Calculated properties

According to HISS, H_i at the Si3N4/Al0.25Ga0.75N interface for both polarities of Al0.25Ga0.75N (in the amorphous Si3N4 layer adjoining the N face of Al0.25Ga0.75N, (000-1), 5.4 Å away from interface 2, the +1 charge state binding to 1 N, the -1 state to 1 Si) (remark: one site in one model; shallow levels aren't counted) has an energetically favoured charge state with EF at the top of the Al0.25Ga0.75N valence band of 1 e and a lowest-energy charge state with the Fermi level at the Al0.25Ga0.75N CBM of -1 e.
At the TASK level, an N dangling bond (backed by three Ga) near the interface of Al2O3 on Al0.25Ga0.75N(0001) (d = 1.2 Å into Al0.25Ga0.75N, interface 2: N-polar Al0.25Ga0.75N(000-1)/Al2O3) (remark: one site in one model; shallow levels aren't counted) shows an energetically favoured charge state with EF at the top of the Al0.25Ga0.75N valence band of 0.00 e and a lowest-energy charge state with the Fermi level at the Al0.25Ga0.75N CBM of -1 e.